crystal, symmetry, case, functional, remark, top zone-centre optical mode [1/cm]
Al5NiTi4, P4/mmm, -, GGA-PBEsol, without LO-TO splitting, 329
NiSc2In, P4/mmm, -, MACE-MPA-0 (machine-learned potential), without LO-TO splitting, 207
HgNaSe, C2/m, -, GGA-PBEsol, without LO-TO splitting, 227
AlPt3CuTi, Amm2, -, EAM (force field), doubtful: it relaxed to a cell whose proportions differ from the given one's by over 8%; without LO-TO splitting, 266
RuAlO3, Pm-3m, -, BEEF-vdW, without LO-TO splitting, 543
TaW3S6Se2, P3m1, -, rVV10, without LO-TO splitting, 402
HgGeZn2Te4, C2/m, -, PET-OMAD-S (machine-learned potential), without LO-TO splitting, 150
In2NaAgTe4, I-4, -, PET-OMat-S+D3(BJ) (machine-learned potential), without LO-TO splitting, 190
Na2CdSiS4, I-42m, -, r²SCAN, without LO-TO splitting, 525
AlNaSi, P4/nmm, +2% biaxial strain in the (001) plane, PET-OMat-S (machine-learned potential), without LO-TO splitting, 368
InTlK2Sb2, Cm, -, GGA-PBEsol, without LO-TO splitting, 150
YGeTaO6, P-31c, -, GGA-PBEsol, without LO-TO splitting, 747